{"compound": "the reaction CHCCCHCO* → CHCCCH* + CO* on Ir(100)", "method": "rev-vdW-DF2", "remark": "not checked against measurements", "Δ_rE for separately adsorbed species [eV]": -1.22}
{"compound": "the reaction SiHOC(CH3)(CHC(CH3)(O))* → SiOC(CH3)(CHC(CH3)(O))* + H* on Rh(100)", "method": "optB88-vdW//rev-vdW-DF2", "remark": "not checked against measurements", "Δ_rE for separately adsorbed species [eV]": -0.41}
{"compound": "OH-covered a-Ta2O5 with 4.7 OH nm⁻²", "system": "reaction O-H* + O-Ti(NMe2)3* → (O)2Ti(NMe2)2* + HNMe2 (later ligand exchange; following O-H* + Ti(NMe2)4 → O-Ti(NMe2)3* + HNMe2; the grafted Ti is bonded to two O and one OH of the surface), 1.27 nm² cell", "method": "HSE06-D3(BJ)//r²SCAN+rVV10", "remark": "not checked against measurements; one patch of a glass that a learned potential made", "reaction energy ΔE_r to the isolated products [eV]": -0.40, "E_rxn, adsorbed final state, no desorption [eV]": -0.64, "desorption energy of the volatile product [eV]": 0.24}
{"compound": "HCOOH* → HCO* + OH* over Ru(0001) precovered with 1,3-cyclohexadiene at 1.9 nm⁻²", "system": "1.59 nm² cell, chd: 1,3-cyclohexadiene", "method": "r²SCAN+rVV10//rev-vdW-DF2", "remark": "not checked against measurements; an adsorbed state may be short-lived", "Δ_rE for separately adsorbed species [eV]": -0.82}
{"compound": "amorphous phase of As2Se3", "system": "reaction Se-Se + H2O → Se-OH + H-Se of one molecule with one Se-Se bond, at one 2.36 Å bond picked as typical, with the attacked Se bonded to 1 Se and 1 As, and the leaving Se to 1 Se and 1 As at an angle of 108° to the bond", "method": "rev-vdW-DF2 on r²SCAN+rVV10 geometries", "remark": "the same calculation in r2SCAN+rVV10 missed its lab check on reaction energies; a learned potential made the glass", "overall reaction energy from the free gas molecule and guest-free glass to the product (negative if downhill) [eV]": 1.17}
{"compound": "reaction Al(C2H5)2(acac)* → Al(C2H5)(acac)* + C2H5* on Al/Cu-terminated η2-CuAl(001) (axes b < c < a)", "system": "acac: acetylacetonate", "method": "RPBE//rev-vdW-DF2", "remark": "this method puts whole depositions too far uphill", "Δ_rE for separately adsorbed species [eV]": -0.70}
{"compound": "reaction tmm* → CH2CCH2* + CH2* on Al-terminated NiAl(100)", "system": "tmm: trimethylenemethane", "method": "optB88-vdW//rev-vdW-DF2", "remark": "not checked against measurements", "Δ_rE for separately adsorbed species [eV]": 0.16}
{"compound": "amorphous SrTiO3", "system": "reaction Ti-O + HF → Ti-F + H-O of one molecule with one Ti-O bond, lowest found in a search over such bonds", "method": "r²SCAN+rVV10", "remark": "this method missed its lab check on reaction energies; a learned potential made the glass; the search is unsure in glasses with a metal; the attacked bond doesn't fully break", "overall reaction energy from the free gas molecule and guest-free glass to the product (negative if downhill) [eV]": -2.25}